Crystal & Space group & Method & Electron effective mass [m_0] \\
\hline
In2 S1 Se1 & C2/m & LAK & 0.27 \\
barium lithium fluoride & Pm-3m & PW91 & 0.59 \\